Calculated properties

TiO2 with a rutile-type crystal structure, (001)-oriented film under -1% biaxial strain, space group P42/mnm / r2SCAN+rVV10 (remark: not checked against measurements) / mean distance between titanium and its coordinating neighbours 1.948 Å / shortest Ti–X bond (X = any bonded atom) 1.946 Å / effective co-ordination number of titanium 6 / maximum displacement of titanium atoms from their ideal sites 0.00 Å / maximum displacement of oxygen atoms from their ideal sites 0.01 Å